Simulation summary

Crystal; Space group; System; Method; Remark; Result
monoclinic K2CdSnS4; C2; uniaxial ε_[010] = +1.6%, ε⊥ = 0; DFT-PBEsol; -; "lowest optical phonon at the zone centre (negative if imaginary) 56.93 cm⁻¹; mean electronic relative permittivity 4.656; long-wavelength refractive index (mean over directions) 2.158"
tetragonal Ca4BiTe2Br; I4/mmm; P = 1.5 GPa; DFT-r2SCAN; -; lowest optical phonon at the zone centre (negative if imaginary) 53.14 cm⁻¹
Mg2Sc2MoWO8; C2/m; +0.75% uniaxial strain along [010]; DFT-PBEsol; not the ground state; lowest optical phonon at the zone centre (negative if imaginary) -359.7 cm⁻¹
cubic K2LiSb; F-43m; -; optB88-vdW; -; lowest optical phonon at the zone centre (negative if imaginary) 90.98 cm⁻¹
orthorhombic Ga3SeP2; Immm; -; DFT-PBEsol; -; lowest optical phonon at the zone centre (negative if imaginary) 64.75 cm⁻¹
Ta5Cr; C2/m; +1% uniaxial strain along [001]; DFT-r2SCAN; -; lowest optical phonon at the zone centre (negative if imaginary) 99.29 cm⁻¹
trigonal InMnGaF6; P312; +3% equibiaxial strain in (0001), other strain components zero; PET-OMat-S (machine-learned potential); -; lowest optical phonon at the zone centre (negative if imaginary) 42.12 cm⁻¹
YNb2Ge2; I4/mmm; -; DFT-r2SCAN; -; "lowest optical phonon at the zone centre (negative if imaginary) 137.1 cm⁻¹; resistivity from phonons at 300 K (in the basal plane) 10.14 μΩ cm; resistivity from phonons at 300 K (along c) 39.10 μΩ cm; electron-phonon coupling constant λ 0.195; electrons' mean free path at 300 K 16.01 nm"
tetragonal MoCu2Al; P4mm; -; MACE-MPA-0 (machine-learned potential); -; lowest optical phonon at the zone centre (negative if imaginary) 114.8 cm⁻¹
gamma-MoC; P-6m2; (0001) biaxial strain, ε = +1%; DFT-HSE06; -; lowest optical phonon at the zone centre (negative if imaginary) 527.1 cm⁻¹
BaIn2O4; Fd-3m; -; DFT-PBEsol; -; "lowest optical phonon at the zone centre (negative if imaginary) 95.53 cm⁻¹; mean electronic relative permittivity 4.430; long-wavelength refractive index (mean over directions) 2.105; birefringence (extraordinary less ordinary index) 0.000"
tetragonal MgNb2Ir3; P4/mmm; -; PET-OMat-S (machine-learned potential); -; lowest optical phonon at the zone centre (negative if imaginary) 68.99 cm⁻¹
trigonal Mg3Mn3Se4Te2; P3m1; (0001) biaxial strain, ε = +3%; DFT-HSE06; not the ground state; lowest optical phonon at the zone centre (negative if imaginary) 25.90 cm⁻¹
orthorhombic Sr4Ir2Pt2C3N; Fmmm; -; DFT-HSE06; -; lowest optical phonon at the zone centre (negative if imaginary) 53.76 cm⁻¹
orthorhombic LaGeN2F; Cmcm; -0.8% uniaxial deformation along [100]; PET-OMat-S (machine-learned potential); -; lowest optical phonon at the zone centre (negative if imaginary) 64.04 cm⁻¹
tetragonal IrAgCu2; P4/mmm; P = 2.5 GPa; DFT-PBEsol; -; lowest optical phonon at the zone centre (negative if imaginary) 93.09 cm⁻¹